Compound	Symmetry	Case	Method	Shortest Au–Se bond length, q = +2 [Å]	Gold displacement from the lattice site in the +2 charge state [Å]	Shortest Au–Se bond length, q = +1 [Å]	Gold displacement from the lattice site in the +1 charge state [Å]	Shortest Au–Se bond length, q = 0 [Å]	Gold displacement from the lattice site in the 0 charge state [Å]
cristobalite-like GeSe2	No. 122	Au dopant on a Ge site (Au_Ge)	r2SCAN+rVV10	2.47	1.79	2.39	0.45	2.48	0.20